Calculated properties

We ran LAK on r²SCAN geometries on an O atom (bonded to 1 In, 1 Ga and 2 Zn at 1.92 to 2.18 Å) in amorphous InGaZnO4 (defect-free, quenched sample 8) (remark: such values missed their lab check; a learned potential made the glass) and found that its quadrupole coupling C_Q of ¹⁷O is 3.05 MHz.